1. tetragonal RbBaPaSe4 (I4mm, tetragonal): r2SCAN+rVV10 magnitude of the Ba quadrupole coupling constant 31.5 MHz, highest nuclear quadrupole resonance frequency of barium 15.8 MHz, EFG Vzz (Pa) -17.1 ×10²¹ V/m², protactinium electric field gradient (EFG) asymmetry parameter 0.00
2. IrCuGaAl (Cmme): r²SCAN magnitude of the Ga quadrupole coupling constant 31.2 MHz, highest nuclear quadrupole resonance frequency of gallium 15.9 MHz, EFG Vzz (Al) 2.40 ×10²¹ V/m², aluminum electric field gradient (EFG) asymmetry parameter 0.16, magnitude of the Al quadrupole coupling constant 8.51 MHz, highest nuclear quadrupole resonance frequency of aluminum 2.54 MHz
3. orthorhombic ScNiZn (Pnma, orthorhombic): r²SCAN magnitude of the Ni quadrupole coupling constant 17.2 MHz, highest nuclear quadrupole resonance frequency of nickel 9.27 MHz, EFG Vzz (Zn) -3.99 ×10²¹ V/m², zinc electric field gradient (EFG) asymmetry parameter 0.07, magnitude of the Zn quadrupole coupling constant 11.8 MHz, highest nuclear quadrupole resonance frequency of zinc 3.52 MHz
4. monoclinic Ca2N2Br (C2/c, monoclinic): r²SCAN magnitude of the N quadrupole coupling constant 3.75 MHz, highest nuclear quadrupole resonance frequency of nitrogen 3.00 MHz, EFG Vzz (Br) 6.83 ×10²¹ V/m², bromine electric field gradient (EFG) asymmetry parameter 0.38, magnitude of the Br quadrupole coupling constant 51.0 MHz, highest nuclear quadrupole resonance frequency of bromine 26.1 MHz
5. monoclinic Au3InGe (P21/m, monoclinic): r²SCAN magnitude of the Ge quadrupole coupling constant 60.2 MHz, highest nuclear quadrupole resonance frequency of germanium 9.58 MHz
6. Pd4CuAg3 (I4/mmm): r²SCAN magnitude of the Cu quadrupole coupling constant 5.73 MHz, highest nuclear quadrupole resonance frequency of copper 2.86 MHz
7. tetragonal MgZrP (P4/nmm, tetragonal): r²SCAN magnitude of the Zr quadrupole coupling constant 2.25 MHz, highest nuclear quadrupole resonance frequency of zirconium 0.676 MHz, EFG Vzz (P) -2.58 ×10²¹ V/m², phosphorus electric field gradient (EFG) asymmetry parameter 0.00
8. monoclinic CsLa(NH2)4 (Cc, monoclinic): r²SCAN magnitude of the La quadrupole coupling constant 15.0 MHz, highest nuclear quadrupole resonance frequency of lanthanum 3.10 MHz
9. cubic Sc4RuAl (F-43m, cubic): r²SCAN magnitude of the Al quadrupole coupling constant 3.82 MHz, highest nuclear quadrupole resonance frequency of aluminum 1.15 MHz
10. Ir2ZrIn (I4/mmm): r²SCAN magnitude of the In quadrupole coupling constant 24.9 MHz, highest nuclear quadrupole resonance frequency of indium 4.15 MHz
11. NH4PdCl3 (P-4m2): r²SCAN magnitude of the H quadrupole coupling constant 0.211 MHz, highest nuclear quadrupole resonance frequency of hydrogen 0.158 MHz
12. cubic In4As3P (P-43m, cubic): r2SCAN+rVV10 magnitude of the As quadrupole coupling constant 9.91 MHz, highest nuclear quadrupole resonance frequency of arsenic 4.95 MHz, EFG Vzz (P) 0.00 ×10²¹ V/m²
13. tetragonal Gd2Cu2O2TeS (P4mm, tetragonal): r²SCAN magnitude of the O quadrupole coupling constant 0.434 MHz, highest nuclear quadrupole resonance frequency of oxygen 0.117 MHz, EFG Vzz (Te) 16.8 ×10²¹ V/m², tellurium electric field gradient (EFG) asymmetry parameter 0.00, EFG Vzz (S) -3.20 ×10²¹ V/m², sulfur electric field gradient (EFG) asymmetry parameter 0.00
14. tetragonal HfPd4In3 (I4/mmm, tetragonal): r²SCAN magnitude of the Pd quadrupole coupling constant 56.2 MHz, highest nuclear quadrupole resonance frequency of palladium 16.3 MHz
15. tetragonal CaZnNiF6 (P42nm, tetragonal): r2SCAN+U magnitude of the Zn quadrupole coupling constant 4.92 MHz, highest nuclear quadrupole resonance frequency of zinc 1.47 MHz, EFG Vzz (Ni) -0.76 ×10²¹ V/m², nickel electric field gradient (EFG) asymmetry parameter 0.43, magnitude of the Ni quadrupole coupling constant 2.97 MHz, highest nuclear quadrupole resonance frequency of nickel 1.53 MHz
16. orthorhombic HfCuZn2 (Cmcm, orthorhombic): r²SCAN magnitude of the Cu quadrupole coupling constant 6.29 MHz, highest nuclear quadrupole resonance frequency of copper 3.14 MHz, EFG Vzz (Zn) 2.64 ×10²¹ V/m², zinc electric field gradient (EFG) asymmetry parameter 0.29, magnitude of the Zn quadrupole coupling constant 7.78 MHz, highest nuclear quadrupole resonance frequency of zinc 2.30 MHz
17. monoclinic C10H8N2O2 (C2/c, monoclinic): r2SCAN+rVV10 magnitude of the N quadrupole coupling constant 1.59 MHz, highest nuclear quadrupole resonance frequency of nitrogen 1.23 MHz
18. C12H19BiN2O4S (Pc): r2SCAN+rVV10 magnitude of the S quadrupole coupling constant 5.58 MHz, highest nuclear quadrupole resonance frequency of sulfur 3.06 MHz
19. tetragonal BaCaF (P4/nmm, tetragonal): r2SCAN+rVV10 magnitude of the Ca quadrupole coupling constant 1.38 MHz, highest nuclear quadrupole resonance frequency of calcium 0.297 MHz, EFG Vzz (F) 0.29 ×10²¹ V/m², fluorine electric field gradient (EFG) asymmetry parameter 0.00
20. tetragonal PtInGe (P4/nmm, tetragonal): r²SCAN magnitude of the Ge quadrupole coupling constant 2.97 MHz, highest nuclear quadrupole resonance frequency of germanium 0.495 MHz
21. ZrTi2NiPd3As4 (Pm): r²SCAN magnitude of the Ni quadrupole coupling constant 3.79 MHz, highest nuclear quadrupole resonance frequency of nickel 1.91 MHz
22. orthorhombic ZrAgInGa (Pmmm, orthorhombic): r²SCAN magnitude of the Ga quadrupole coupling constant 43.7 MHz, highest nuclear quadrupole resonance frequency of gallium 22.1 MHz
23. C18H11BF5NO (P-1): r2SCAN+rVV10 magnitude of the O quadrupole coupling constant 8.54 MHz, highest nuclear quadrupole resonance frequency of oxygen 2.56 MHz, EFG Vzz (N) 4.04 ×10²¹ V/m², nitrogen electric field gradient (EFG) asymmetry parameter 0.16, magnitude of the N quadrupole coupling constant 1.99 MHz, highest nuclear quadrupole resonance frequency of nitrogen 1.57 MHz
24. trigonal Na3CrCl6 (P-31c, trigonal): r2SCAN+U magnitude of the Cl quadrupole coupling constant 22.6 MHz, highest nuclear quadrupole resonance frequency of chlorine 11.3 MHz
25. C11H11CaNO7 (P-1): r2SCAN+rVV10 magnitude of the N quadrupole coupling constant 3.52 MHz, highest nuclear quadrupole resonance frequency of nitrogen 2.73 MHz
26. rhombohedral Ba2NiRhIn6 (R-3m, rhombohedral): r²SCAN magnitude of the Ni quadrupole coupling constant 2.23 MHz, highest nuclear quadrupole resonance frequency of nickel 1.11 MHz, EFG Vzz (In) -20.2 ×10²¹ V/m², indium electric field gradient (EFG) asymmetry parameter 0.02, magnitude of the In quadrupole coupling constant 378 MHz, highest nuclear quadrupole resonance frequency of indium 63.0 MHz
27. trigonal Na2Li2OsO6 (P-31m, trigonal): r²SCAN magnitude of the Li quadrupole coupling constant 0.036 MHz, highest nuclear quadrupole resonance frequency of lithium 0.018 MHz, EFG Vzz (O) 2.50 ×10²¹ V/m², oxygen electric field gradient (EFG) asymmetry parameter 0.38, magnitude of the O quadrupole coupling constant 1.55 MHz, highest nuclear quadrupole resonance frequency of oxygen 0.452 MHz
28. monoclinic RbLaPtO3 (C2/m, monoclinic): r²SCAN magnitude of the La quadrupole coupling constant 33.7 MHz, highest nuclear quadrupole resonance frequency of lanthanum 6.78 MHz
29. cubic La6Pt13In4 (Im-3m, cubic): r²SCAN magnitude of the In quadrupole coupling constant 407 MHz, highest nuclear quadrupole resonance frequency of indium 67.9 MHz
30. monoclinic K2Th2SnTe6 (C2/m, monoclinic): r2SCAN+rVV10 magnitude of the Th quadrupole coupling constant 349 MHz, highest nuclear quadrupole resonance frequency of thorium 104 MHz, EFG Vzz (Sn) -3.03 ×10²¹ V/m², tin electric field gradient (EFG) asymmetry parameter 0.35
31. Cu2MgSiSe3S (Cm): r²SCAN magnitude of the S quadrupole coupling constant 17.4 MHz, highest nuclear quadrupole resonance frequency of sulfur 8.74 MHz
32. triclinic C11H8BrN3O (P-1, triclinic): r2SCAN+rVV10 magnitude of the Br quadrupole coupling constant 549 MHz, highest nuclear quadrupole resonance frequency of bromine 275 MHz